First-principles data

* palladium bromide PdBr2 (P42/mnm), bromine-site selenium, doped with 6.25% selenium: r2SCAN+rVV10 (remark: doubtful: it relaxed to a cell whose proportions differ from the given one's by over 8%) electronic density of states near the Fermi level (within about 0.4 eV) 0.390 states/eV per atom
* SrHg2InSb (C2/m): DFT (r2SCAN) ρ 8.481 g/cm³, mean NN distance 2.957 angstrom, lattice parameter a 12.53 angstrom, cell length b 5.088 angstrom, unit cell dimension c 10.12 angstrom, β angle of the conventional unit cell 118.3 °
* intermetallic Ta2Ni3(1 0 0) surface (P4/nmm), 4.7 Å thick: DFT (r2SCAN) work function 4.2 eV
* CaMg14Hf (P4/mmm), neutral Mg vacancy (site 5 of 5), 32-atom cell: DFT-PBEsol electronic density of states near the Fermi level (within about 0.4 eV) 0.586 states/eV per atom
* calcium lanthanum copper oxide CaLa2Cu2O6 (I4/mmm), (1 0 1) facet, 3.7 Å thick: DFT (r2SCAN) electronic density of states near the Fermi level (within about 0.2 eV) 0.414 states/eV per atom
* CsRbHOCl(0 1 0) surface (Cm), 12.9 Å thick: DFT (r2SCAN) CBM depth below vacuum 1.0 eV
* Cu4Si2TeSe5 (P1): hybrid DFT (HSE06) calculated bandgap energy 1.3 eV
* intermetallic VMo8(1 0 0) surface (I4/mmm), 9.3 Å thick: DFT (r2SCAN) mean NN distance 2.573 angstrom, film thickness measured between the outermost atomic centers 7.605 angstrom, shortest nearest-neighbor distance 2.430 angstrom
* Hf3Zr6Ti3Fe2Se4 (P31m): DFT (r2SCAN) E_f -0.6 eV/atom
* intermetallic V3Ir5 (Amm2): PET-OMat-S (machine-learned potential) bulk modulus B 281 GPa
* Ga2GeO5 (Pnnm), Se substituting for O (site 2 of 4), 1 in 20: optB86b-vdW (remark: doubtful: it includes the strain energy of another functional's geometry) substitution energy 3.9 eV
* CaCu3Si3GeO12 (R-3): MACE-MPA-0 (machine-learned potential) G_VRH 140.3 GPa, isotropic Young's modulus in the Voigt–Reuss–Hill (VRH) scheme 350.2 GPa, maximum phonon frequency at Γ (simulation cell) 688.6 cm⁻¹, formation energy referenced to the Im-3 phases of CaCu3Ge4O12 and CaCu3Si4O12 3.011 meV atom⁻¹, Poisson's ratio νH in the Hill approximation 0.248, polycrystalline longitudinal sound velocity 8.860 km/s